Simulation summary

## Al3Ga2PAs4 (Imm2), at 1 GPa
PBEsol+D3 results
cell volume per atom: 22.0 A^3/atom

## CHfNTi (R3m, rhombohedral)
DFT-HSE06 results
cell volume per atom: 10.9 A^3/atom

## Bi₄CaO₈Sr (Cm, monoclinic), ε_biax = +2.4% in the (100) plane, all other strains zero
r²SCAN+D4 results
computed bandgap: 3.09 eV

## AgScTe₂ (P3m1, trigonal)
DFT (LDA) results
computed lowest direct band-gap energy E_dir: 0.757 eV

## Ge₂Nb₂Y (I4/mmm, tetragonal), in the YV₂Ge₂ lattice
DFT-PBEsol results
remark: doubtful
unscreened plasma frequency along c: 3.763 eV

## Ba₆Ca₃MgSr₂ (Imm2, orthorhombic), +1.5% [100] uniaxial strain, lateral dimensions fixed
HSE12 results
computed bandgap: 0.00 eV

## SSe₂Zn₃ (I4̄m2, tetragonal)
DFT-r2SCAN results
computed bandgap: 2.06 eV

## Cs4Au2PAs (Amm2)
DFT-r2SCAN results
cell volume per atom: 36.1 A^3/atom

## B4Se4ClF3 (Amm2)
rVV10 results
cell volume per atom: 21.6 A^3/atom

## CGeTiZr (P6̄m2, hexagonal)
MACE-MPA-0 (machine-learned potential) results
bulk modulus B_0: 147 GPa

## PdSi2 (Fm-3m)
DFT (LDA) results
cell volume per atom: 15.6 A^3/atom

## Pt6AgSb (Fm-3m), on the lattice of Pt6CuSb
DFT-r2SCAN results
density of states within about 0.2 eV of the Fermi energy: 0.659 states/eV per atom

## Cs2AuAlH6 (Cm), on the lattice of Cs2AuGaH6
DFT-PBEsol results
mean nearest-neighbour distance: 1.879 Å
average nearest-neighbor distance at the 4-coordinate Al site: 1.642 Å

## K2MgZrS4 (P2/m)
evGW0@r²SCAN results
computed bandgap: 2.96 eV

## BeKSb (P6̄m2, hexagonal)
DFT (LDA) results
harmonic mean of the directional hole effective masses: 0.310 m₀

## Ba6ZrTe3Se5 (Fmm2)
DFT-r2SCAN results
harmonic mean of the directional hole effective masses: 0.605 m₀

## Bi₂Hf₃P₂Zr (P3m1, trigonal)
DFT-r2SCAN results
density of states within about 0.2 eV of the Fermi energy: 0.252 states/eV per atom

## NiPd₂Ta (P4/mmm, tetragonal), biaxially strained by -2.4% in the (001) plane
DFT-r2SCAN results
net magnetization: 0.20 Bohr magnetons per atom

## BePbS₂ (Pmc2₁, orthorhombic)
vdW-DF3-opt1 results
remark: doubtful
harmonic mean of the directional hole effective masses: 0.717 m₀

## AsO₈V₂Y (I4̄m2, tetragonal)
rev-vdW-DF2+U results
electron effective mass: 1.97 m₀

## AlMoTi₃W (I4/mmm, tetragonal)
DFT-r2SCAN results
lowest Γ-point phonon frequency excluding acoustic modes (imaginary reported as negative): 82.21 cm-1

## C₂GeSnTi₄ (P6̄m2, hexagonal)
DFT-HSE06 results
remark: doubtful: it includes the strain energy of another functional's geometry
formation energy from the elements: -0.89 eV/atom

## Co₃Mn₂RuSn₂ (Fmmm, orthorhombic)
AM05 results
remark: doubtful: it includes the strain energy of another functional's geometry
formation energy from the elements: 0.00 eV/atom

## Cd₂Na₄S₂SeTe (Cm, monoclinic)
DFT-PBEsol results
transverse sound velocity v_t of the polycrystalline aggregate: 1.905 km/s
Debye temperature from elastic constants: 217.7 K